First-principles data

Crystal  Symmetry  System  Functional  Result
ZB InAs  -  vanadium-for-In substitution  the study of a defect (r²SCAN+rVV10, against HSE06's band edges)  mid-gap defect formation energy in the most favourable chemical-potential limit 1.24 eV
orthorhombic Ba3SiS5  Pnma  In-for-Si substitution (In_{Si})  the study of a defect (r²SCAN+rVV10, against HSE06's band edges, with one trapped carrier's self-interaction removed)  mid-gap defect formation energy in the most favourable chemical-potential limit -0.04 eV
tetragonal ordered BeSn0.5Si0.5As2  I-4  Hf-for-Sn substitution (Hf_{Sn})  the study of a defect (r²SCAN, against HSE06's band edges)  mid-gap defect formation energy in the most favourable chemical-potential limit 1.46 eV; mid-gap defect formation energy minimised over sites and allowed chemical potentials 1.46 eV
Ge3N4  P31c  Fe on Ge's site  the study of a defect (r²SCAN, against HSE06's band edges)  mid-gap defect formation energy in the most favourable chemical-potential limit 1.72 eV
monoclinic Cd2ZnTe3  Cc  Na-for-Cd substitution (Na_{Cd})  the study of a defect (r²SCAN+rVV10, against HSE06's band edges)  mid-gap defect formation energy in the most favourable chemical-potential limit 0.48 eV
rhombohedral GeAs2Se4  R-3m  Zn-for-As substitution (Zn_{As})  the study of a defect (r²SCAN+rVV10, against HSE06's band edges)  mid-gap defect formation energy in the most favourable chemical-potential limit 0.11 eV; mid-gap defect formation energy minimised over sites and allowed chemical potentials 0.11 eV
layered perovskite La2Ti2O7  P21  O interstitial (O_{i})  the study of a defect (r²SCAN, against HSE06's band edges)  mid-gap defect formation energy in the most favourable chemical-potential limit 1.87 eV; interstitial formation energy at mid-gap (elemental reference) 0.77 eV
CdSb2  I4122  interstitial Cd  the study of a defect (r²SCAN+rVV10, against HSE06's band edges)  mid-gap defect formation energy in the most favourable chemical-potential limit -0.18 eV; interstitial formation energy at mid-gap (elemental reference) -0.34 eV